Simulation summary

r²SCAN gives AuPdLaGe2 in I-4m2 a dNN(Ge–Ge) of 2.49 Å, a first-neighbor distance r(Au–Ge) of 2.58 Å, a first-neighbor distance r(Pd–Ge) of 2.58 Å and a first-neighbor distance r(La–Ge) of 3.36 Å.
r²SCAN+rVV10 gives Na3Cs2Cl5 in Immm a first-neighbor distance r(Na–Cl) of 2.68 Å and a first-neighbor distance r(Cs–Cl) of 3.52 Å.
r²SCAN gives Mg3Mn2Ga7 in C2/c a first-neighbor distance r(Mn–Ga) of 2.47 Å, a dNN(Ga–Ga) of 2.52 Å and a first-neighbor distance r(Mg–Mn) of 2.76 Å.
r²SCAN gives dicesium lithium hexacyanochromate(III) (Cs2LiCr(CN)6) in P21/c a first-neighbor distance r(C–N) of 1.16 Å, a first-neighbor distance r(Cr–C) of 2.04 Å, a first-neighbor distance r(Li–N) of 2.21 Å and a first-neighbor distance r(Cs–N) of 3.39 Å.